Computed values

amorphous In-Ga-Zn oxide (In:Ga:Zn = 1:1:4), nearest metal to an H on metal at an O vacancy holding one H (charge +1) by HSE06 on r2SCAN geometries (remark: such values missed their lab check; a learned potential made the glass; some sites include a lasting rearrangement of the glass) → size of the quadrupole coupling C_Q of ⁶⁷Zn (mean over 6 sites where that is Zn) 19.2 MHz, size of the quadrupole coupling C_Q of ⁶⁷Zn (lowest of 6 sites where that is Zn) 6.1 MHz, size of the quadrupole coupling C_Q of ⁶⁷Zn (highest of 6 sites where that is Zn) 35.6 MHz, scatter (1σ) of the size of the quadrupole coupling C_Q of ⁶⁷Zn (over 6 sites where that is Zn) 9.9 MHz, size of the quadrupole coupling C_Q of ⁷¹Ga (mean over 5 sites where that is Ga) 21.7 MHz, size of the quadrupole coupling C_Q of ⁷¹Ga (lowest of 5 sites where that is Ga) 10.6 MHz
amorphous InGaZnO4 (cooled at 3 K/ps), nearest metal to an H on metal at an O vacancy holding one H (charge +1) by HSE06 on r2SCAN geometries (remark: such values missed their lab check; a learned potential made the glass; some sites include a lasting rearrangement of the glass) → size of the quadrupole coupling C_Q of ⁶⁷Zn (mean over 7 sites where that is Zn) 22.8 MHz, size of the quadrupole coupling C_Q of ⁶⁷Zn (lowest of 7 sites where that is Zn) 9.7 MHz, size of the quadrupole coupling C_Q of ⁶⁷Zn (highest of 7 sites where that is Zn) 31.1 MHz, scatter (1σ) of the size of the quadrupole coupling C_Q of ⁶⁷Zn (over 7 sites where that is Zn) 7.4 MHz
amorphous In-Ga-Zn-O (In:Ga:Zn = 1:3:2), nearest metal to an H on metal at an O vacancy holding one H (charge -1; with two electrons trapped on metals) by r²SCAN (remark: such values missed their lab check; a learned potential made the glass; some sites may ionize in a larger cell; some sites aren't minima in HSE06; some sites include a lasting rearrangement of the glass; most sites are probably less stable than at charge +1) → size of the quadrupole coupling C_Q of ⁶⁷Zn (mean over 6 sites where that is Zn) 25.8 MHz, size of the quadrupole coupling C_Q of ⁶⁷Zn (lowest of 6 sites where that is Zn) 11.2 MHz, size of the quadrupole coupling C_Q of ⁶⁷Zn (highest of 6 sites where that is Zn) 39.5 MHz, scatter (1σ) of the size of the quadrupole coupling C_Q of ⁶⁷Zn (over 6 sites where that is Zn) 9.8 MHz
amorphous In-Ga-Zn-O (In:Ga:Zn = 5:1:6), nearest metal to an H on metal at an O vacancy holding one H (charge -1; with two electrons trapped on metals) by LAK on r2SCAN geometries (remark: such values missed their lab check; a learned potential made the glass; most sites may ionize in a larger cell; some sites include a lasting rearrangement of the glass; most sites are probably less stable than at charge +1) → size of the quadrupole coupling C_Q of ⁶⁷Zn (mean over 4 sites where that is Zn) 19.0 MHz, size of the quadrupole coupling C_Q of ⁶⁷Zn (lowest of 4 sites where that is Zn) 12.4 MHz, size of the quadrupole coupling C_Q of ⁶⁷Zn (highest of 4 sites where that is Zn) 24.5 MHz, scatter (1σ) of the size of the quadrupole coupling C_Q of ⁶⁷Zn (over 4 sites where that is Zn) 5.0 MHz
amorphous Ga-Zn oxide (Ga:Zn = 1:1), metal with a share of the trapped electrons at an O vacancy (charge 0) by HSE06 on r2SCAN geometries (remark: such values missed their lab check; a learned potential made the glass) → size of the quadrupole coupling C_Q of ⁶⁷Zn (mean over 5 sites where that is Zn) 19.4 MHz, size of the quadrupole coupling C_Q of ⁶⁷Zn (lowest of 5 sites where that is Zn) 16.3 MHz, size of the quadrupole coupling C_Q of ⁶⁷Zn (highest of 5 sites where that is Zn) 20.9 MHz, scatter (1σ) of the size of the quadrupole coupling C_Q of ⁶⁷Zn (over 5 sites where that is Zn) 1.9 MHz, size of the quadrupole coupling C_Q of ⁷¹Ga (mean over 10 sites where that is Ga) 22.7 MHz, size of the quadrupole coupling C_Q of ⁷¹Ga (lowest of 10 sites where that is Ga) 12.3 MHz
amorphous indium-zinc oxide (1:5 In:Zn), metal with a share of the trapped electrons at interstitial H (charge -1; with two electrons trapped on metals) by LAK on r2SCAN geometries (remark: such values missed their lab check; a learned potential made the glass; most sites may ionize in a larger cell; some sites include a lasting rearrangement of the glass; most sites are probably less stable than at charge +1) → size of the quadrupole coupling C_Q of ⁶⁷Zn (mean over 10 sites where that is Zn) 18.3 MHz, size of the quadrupole coupling C_Q of ⁶⁷Zn (lowest of 10 sites where that is Zn) 7.8 MHz, size of the quadrupole coupling C_Q of ⁶⁷Zn (highest of 10 sites where that is Zn) 33.5 MHz, scatter (1σ) of the size of the quadrupole coupling C_Q of ⁶⁷Zn (over 10 sites where that is Zn) 8.4 MHz
amorphous In-Ga-Zn-O (In:Ga:Zn = 5:1:3), metal with a share of the trapped electrons at interstitial H (charge -1; with two electrons trapped on metals) by r²SCAN (remark: such values missed their lab check; a learned potential made the glass; most sites may ionize in a larger cell; most sites include a lasting rearrangement of the glass; most sites are probably less stable than at charge +1) → size of the quadrupole coupling C_Q of ⁶⁷Zn (mean over 5 sites where that is Zn) 20.7 MHz, size of the quadrupole coupling C_Q of ⁶⁷Zn (lowest of 5 sites where that is Zn) 17.7 MHz, size of the quadrupole coupling C_Q of ⁶⁷Zn (highest of 5 sites where that is Zn) 22.8 MHz, scatter (1σ) of the size of the quadrupole coupling C_Q of ⁶⁷Zn (over 5 sites where that is Zn) 2.5 MHz
amorphous In-Ga-Zn-O (In:Ga:Zn = 3:1:1), nearest metal to an H on metal at an O vacancy holding two H (charge 0) by LAK on r2SCAN geometries (remark: such values missed their lab check; a learned potential made the glass) → size of the quadrupole coupling C_Q of ⁶⁷Zn (mean over 4 sites where that is Zn) 17.8 MHz, size of the quadrupole coupling C_Q of ⁶⁷Zn (lowest of 4 sites where that is Zn) 14.6 MHz, size of the quadrupole coupling C_Q of ⁶⁷Zn (highest of 4 sites where that is Zn) 21.6 MHz, scatter (1σ) of the size of the quadrupole coupling C_Q of ⁶⁷Zn (over 4 sites where that is Zn) 3.2 MHz
amorphous In-Ga-Zn-O (In:Ga:Zn = 2:1:2), metal with a share of the trapped electrons at interstitial H (charge -1; with two electrons trapped on metals) by r²SCAN (remark: such values missed their lab check; a learned potential made the glass; some sites may ionize in a larger cell; most sites include a lasting rearrangement of the glass; most sites are probably less stable than at charge +1) → size of the quadrupole coupling C_Q of ⁶⁷Zn (mean over 9 sites where that is Zn) 20.8 MHz, size of the quadrupole coupling C_Q of ⁶⁷Zn (lowest of 9 sites where that is Zn) 11.4 MHz, size of the quadrupole coupling C_Q of ⁶⁷Zn (highest of 9 sites where that is Zn) 31.6 MHz, scatter (1σ) of the size of the quadrupole coupling C_Q of ⁶⁷Zn (over 9 sites where that is Zn) 7.0 MHz
amorphous In-Ga-Zn-O (In:Ga:Zn = 2:1:3), metal atom (of those within 4 Å) whose 1s level changes most at an O vacancy (charge +2) by LAK on r2SCAN geometries (remark: such values missed their lab check; a learned potential made the glass; some sites include a lasting rearrangement of the glass) → size of the quadrupole coupling C_Q of ⁶⁷Zn (mean over 4 sites where that is Zn) 36.1 MHz, size of the quadrupole coupling C_Q of ⁶⁷Zn (lowest of 4 sites where that is Zn) 17.5 MHz, size of the quadrupole coupling C_Q of ⁶⁷Zn (highest of 4 sites where that is Zn) 56.7 MHz, scatter (1σ) of the size of the quadrupole coupling C_Q of ⁶⁷Zn (over 4 sites where that is Zn) 16.0 MHz
amorphous In-Ga-Zn oxide (In:Ga:Zn = 1:2:1), metal atom (of those within 4 Å) whose 1s level changes most at interstitial H (charge +1) by HSE06 on r2SCAN geometries (remark: such values missed their lab check; a learned potential made the glass; some sites include a lasting rearrangement of the glass) → size of the quadrupole coupling C_Q of ⁶⁷Zn (mean over 5 sites where that is Zn) 24.8 MHz, size of the quadrupole coupling C_Q of ⁶⁷Zn (lowest of 5 sites where that is Zn) 19.1 MHz, size of the quadrupole coupling C_Q of ⁶⁷Zn (highest of 5 sites where that is Zn) 31.8 MHz, scatter (1σ) of the size of the quadrupole coupling C_Q of ⁶⁷Zn (over 5 sites where that is Zn) 5.7 MHz, size of the quadrupole coupling C_Q of ⁷¹Ga (mean over 5 sites where that is Ga) 19.7 MHz, size of the quadrupole coupling C_Q of ⁷¹Ga (lowest of 5 sites where that is Ga) 12.2 MHz
amorphous In-Ga-Zn oxide (In:Ga:Zn = 1:3:6), metal with a share of the trapped electrons at an O vacancy holding one H (charge -1; with two electrons trapped on metals) by r²SCAN (remark: such values missed their lab check; a learned potential made the glass; most sites may ionize in a larger cell; some sites include a lasting rearrangement of the glass; most sites are probably less stable than at charge +1) → size of the quadrupole coupling C_Q of ⁶⁷Zn (mean over 9 sites where that is Zn) 28.7 MHz, size of the quadrupole coupling C_Q of ⁶⁷Zn (lowest of 9 sites where that is Zn) 8.0 MHz, size of the quadrupole coupling C_Q of ⁶⁷Zn (highest of 9 sites where that is Zn) 49.9 MHz, scatter (1σ) of the size of the quadrupole coupling C_Q of ⁶⁷Zn (over 9 sites where that is Zn) 14.7 MHz
amorphous In-Ga-Zn-O (In:Ga:Zn = 4:2:3), nearest metal to an H on metal at interstitial H (charge -1) by r²SCAN (remark: such values missed their lab check; a learned potential made the glass; some sites include a lasting rearrangement of the glass; most sites probably have a lower form) → size of the quadrupole coupling C_Q of ⁶⁷Zn (mean over 7 sites where that is Zn) 21.1 MHz, size of the quadrupole coupling C_Q of ⁶⁷Zn (lowest of 7 sites where that is Zn) 9.2 MHz, size of the quadrupole coupling C_Q of ⁶⁷Zn (highest of 7 sites where that is Zn) 33.2 MHz, scatter (1σ) of the size of the quadrupole coupling C_Q of ⁶⁷Zn (over 7 sites where that is Zn) 7.3 MHz, size of the quadrupole coupling C_Q of ⁶⁷Zn (mean over the 4 sites where it's bonded to 3 O and 1 H) 24.6 MHz, size of the quadrupole coupling C_Q of ⁶⁷Zn (mean over the 3 sites where it's bonded to 4 O and 1 H) 16.5 MHz
amorphous Ga-Zn oxide (Ga:Zn = 1:2), metal with a share of the trapped electrons at an O vacancy (charge 0) by LAK on r2SCAN geometries (remark: such values missed their lab check; a learned potential made the glass) → size of the quadrupole coupling C_Q of ⁶⁷Zn (mean over 4 sites where that is Zn) 19.9 MHz, size of the quadrupole coupling C_Q of ⁶⁷Zn (lowest of 4 sites where that is Zn) 9.0 MHz, size of the quadrupole coupling C_Q of ⁶⁷Zn (highest of 4 sites where that is Zn) 38.6 MHz, scatter (1σ) of the size of the quadrupole coupling C_Q of ⁶⁷Zn (over 4 sites where that is Zn) 13.9 MHz